First-principles data

Q: What does DFT-r2SCAN give for Ca2Rh4ZnSb3 (#115)?
A: The reflectance at a wavelength of 450 nm is 48 %, the reflectance at a wavelength of 550 nm is 53 %, the reflectance at a wavelength of 633 nm is 56 % and the reflectance at a wavelength of 650 nm is 58 %.

Q: What does DFT-r2SCAN give for Sc2CoIn (#123)?
A: The reflectance at a wavelength of 450 nm is 50 %, the reflectance at a wavelength of 550 nm is 45 %, the reflectance at a wavelength of 633 nm is 44 % and the reflectance at a wavelength of 650 nm is 44 %.

Q: What does DFT-r2SCAN give for La2NiRu (Amm2)?
A: The reflectance at a wavelength of 450 nm is 56 %, the reflectance at a wavelength of 550 nm is 60 %, the reflectance at a wavelength of 633 nm is 62 % and the reflectance at a wavelength of 650 nm is 63 %.

Q: What does DFT-r2SCAN give for Ba2Sr2Pd (#123)?
A: The reflectance at a wavelength of 450 nm is 32 %, the reflectance at a wavelength of 550 nm is 56 %, the reflectance at a wavelength of 633 nm is 67 % and the reflectance at a wavelength of 650 nm is 65 %.

Task: estimate the DFT-r2SCAN result for ScPd4Sn (#12).
Answer: reflectance at a wavelength of 450 nm 45 %, reflectance at a wavelength of 550 nm 51 %, reflectance at a wavelength of 633 nm 57 % and reflectance at a wavelength of 650 nm 58 %

Task: estimate the DFT-r2SCAN result for Pd15AuSn4 (P4/mmm).
Answer: reflectance at a wavelength of 450 nm 60 %, reflectance at a wavelength of 550 nm 65 %, reflectance at a wavelength of 633 nm 64 % and reflectance at a wavelength of 650 nm 64 %

Q: What does DFT-r2SCAN give for YCu4Al (#65)?
A: The reflectance at a wavelength of 450 nm is 40 %, the reflectance at a wavelength of 550 nm is 63 %, the reflectance at a wavelength of 633 nm is 74 % and the reflectance at a wavelength of 650 nm is 76 %.

Q: What does DFT-r2SCAN give for Ag5BrCl5 (#12)?
A: The reflectance at a wavelength of 450 nm is 10 %, the reflectance at a wavelength of 550 nm is 7 %, the reflectance at a wavelength of 633 nm is 5 % and the reflectance at a wavelength of 650 nm is 4 %.

Q: What does DFT-r2SCAN give for Ba3Ag4Zn4 (#71)?
A: The reflectance at a wavelength of 450 nm is 68 %, the reflectance at a wavelength of 550 nm is 67 %, the reflectance at a wavelength of 633 nm is 69 % and the reflectance at a wavelength of 650 nm is 70 %.

Task: estimate the DFT-r2SCAN result for PtAuGa4 (#123).
Answer: reflectance at a wavelength of 450 nm 49 %, reflectance at a wavelength of 550 nm 57 %, reflectance at a wavelength of 633 nm 72 % and reflectance at a wavelength of 650 nm 74 %

Q: What does DFT-r2SCAN give for Nb2RhTe4 (#12)?
A: The reflectance at a wavelength of 450 nm is 47 %, the reflectance at a wavelength of 550 nm is 45 %, the reflectance at a wavelength of 633 nm is 43 % and the reflectance at a wavelength of 650 nm is 43 %.

Task: estimate the DFT-r2SCAN result for Ti6SnBi2 (#189).
Answer: reflectance at a wavelength of 450 nm 43 %, reflectance at a wavelength of 550 nm 46 %, reflectance at a wavelength of 633 nm 46 % and reflectance at a wavelength of 650 nm 48 %

Q: What does DFT-r2SCAN give for Mg2Cu5Ga4 (#69)?
A: The reflectance at a wavelength of 450 nm is 63 %, the reflectance at a wavelength of 550 nm is 70 %, the reflectance at a wavelength of 633 nm is 73 % and the reflectance at a wavelength of 650 nm is 73 %.

Q: What does DFT-r2SCAN give for Y2TiIr2 (C2/c)?
A: The reflectance at a wavelength of 450 nm is 49 %, the reflectance at a wavelength of 550 nm is 47 %, the reflectance at a wavelength of 633 nm is 49 % and the reflectance at a wavelength of 650 nm is 49 %.

Task: estimate the DFT-r2SCAN result for Ni2IrSn4 (#166).
Answer: reflectance at a wavelength of 450 nm 52 %, reflectance at a wavelength of 550 nm 52 %, reflectance at a wavelength of 633 nm 51 % and reflectance at a wavelength of 650 nm 50 %

Task: estimate the DFT-r2SCAN result for omega-Zr (P6/mmm).
Answer: reflectance at a wavelength of 450 nm 58 %, reflectance at a wavelength of 550 nm 57 %, reflectance at a wavelength of 633 nm 57 % and reflectance at a wavelength of 650 nm 56 %